First-principles data

hybrid DFT (HSE06) gives B1 O6 Tm3 in Cmc2$_1$, no. 36 (remark: 4f levels left out) a calculated energy band gap of 6.4 eV.
DFT (r2SCAN) gives the (100) surface of Li4TaSb11O32 in Fmmm an E$_{surf}$ of 0.6 J/m².